* C6Cl2N2S4 [P21/c, #14]: rVV10 mean electron effective mass 1.41 m_e
* scheelite-type NaO4I [I41/a, #88], +1% (001) biaxial strain, out-of-plane dimension fixed: DFT (PBEsol) lowest optical phonon at the zone centre (negative if imaginary) 86.89 cm⁻¹, mean electronic relative permittivity 3.294, long-wavelength refractive index (mean over directions) 1.815; vs lab value: unstrained NaO4I (H0_4, tetragonal, I41/a): refractive index = 1.705 (at 589 nm, in the basal plane)
* Zn4PbTe5 [R-3m, #166], P = 1 GPa: PET-OMat-S (machine-learned potential) volume 25.7 Å³/atom
* Sn2LaCsO6 [P4/mmm, #123]: r2SCAN+rVV10 (remark: doubtful) hole mass (harmonic mean over directions) 2.180 m_e